Computed values

Compound	Space group	Case	Method	Remark	Result
HfC	Fm-3m	Ru migration by the interstitial mechanism	r2SCAN	-	Q_Bader(Ru), lowest-energy state 0.02 e; m_Ru, lowest-energy state 0 μB; defect-induced volume change upon relaxation, lowest-energy state 24.5 Å3; nearest ruthenium-carbon separation in the lowest-energy state 1.79 Å
bare RuAl(110)	-	surface Ru atom (bonded to 6 Al and 4 Ru, and to 2 C of the adsorbate; 0.2 Å above the adsorbate-free surface's top heavy atom; one of 3 alike) beside intact adsorbed (benzene)(1,3-cyclohexadiene)ruthenium, coverage 1.00 per nm²	r2SCAN on r2SCAN+rVV10 geometries	partly dissociated, with a bond stretched by over 18%; at best metastable, as a reacted form is lower	Bader atomic charge q(Ru) in the electronic ground state -1.33 e; QTAIM charge of Ru in the presence of the core hole, including the hole's charge -1.27 e; initial-state Ru 3d5/2 CLS range over like atoms (max − min) 0.11 eV